{"formula": "AsBa2Pt8", "sg": "Cm, No. 8", "case": "neutral Va_Ba defect, 33-atom cell, from the pure elements", "xc": "hybrid DFT (HSE06)", "remark": "doubtful: it includes the strain energy of another functional's geometry", "E_form [eV]": 5.01}
{"formula": "Mo2S8TaW", "sg": "Pm, No. 6", "case": "neutral Va_S defect (site 5 of 8), 24-atom cell, from the pure elements", "xc": "HSE06+D3(BJ)", "remark": "doubtful: it includes the strain energy of another functional's geometry", "E_form [eV]": 4.15}